DFT results

stannite CuZn2GaSe4 (I-42m), at 300 K | r2SCAN meta-GGA | force from third-order IFCs as % of that from second-order IFCs at classical thermal displacements 21 | percentage of the inverse lifetime of heat-carrying phonons due to four-phonon collisions 13 | percentage of lattice thermal conductivity from wave-like tunnelling 2